DFT results

crystal & symmetry & theory & result \\
\hline
hexagonal Sr3MnN3 & P6_3/m & r2SCAN & rms displacement along one axis at 298 K (Sr) 0.091 Å; rms displacement along one axis at 298 K (Mn) 0.077 Å; rms displacement along one axis at 298 K (N) 0.096 Å \\
orthorhombic La3AlO6 & Cmc2_1 & r2SCAN & rms displacement along one axis at 298 K (La) 0.073 Å; rms displacement along one axis at 298 K (Al) 0.071 Å; rms displacement along one axis at 298 K (O) 0.088 Å \\
NdCrGe3 & P63/mmc & r2SCAN & rms displacement along one axis at 298 K (Nd) 0.094 Å; rms displacement along one axis at 298 K (Cr) 0.080 Å; rms displacement along one axis at 298 K (Ge) 0.084 Å \\
tetragonal Dy5Ni2Sb & I4/mcm & r2SCAN & rms displacement along one axis at 298 K (Dy) 0.118 Å; rms displacement along one axis at 298 K (Ni) 0.116 Å; rms displacement along one axis at 298 K (Sb) 0.096 Å \\